DFT results

α-cristobalite SiO2(101) with 4.9 single silanols per nm², band of the skeletal bend at CH bonded to two C and Hf (mixed with the skeletal bend at C bonded to three C and Hf; Hf-C stretch of C bonded to three C and Hf; the 3rd highest in wavenumber of 3 such; 2 modes per cell) at the reacting site after the step O-H* + Hf(MeCp)2Me(OMe) → O-Hf(MeCp)2Me* + MeOH, 1.6 nm² cell by rev-vdW-DF2 (remark: not checked against measurements; the product may have lower forms) -> IR intensity per cell with the field normal to the surface 1.4 km/mol